Calculated properties

Crystal, Space group, System, Method, Electron work function [eV]
Pd3B, Cmcm, (100) surface plane, r²SCAN, 4.9